| compound | symmetry | theory | Voigt–Reuss–Hill shear modulus [GPa] | E_Hill [GPa] | ω_max(Γ) of the simulation cell [cm^-1] | Poisson's ratio (Voigt–Reuss–Hill average) | longitudinal sound velocity v_l (polycrystalline) [km s⁻¹] | polycrystalline shear wave velocity [km s⁻¹] |
|---|---|---|---|---|---|---|---|---|
| ordered Cu₂ZnGeSe₂.₅S₁.₅ | No. 1 | DFT-PBEsol | 31.52 | 82.88 | 351.1 | 0.315 | 4.701 | 2.446 |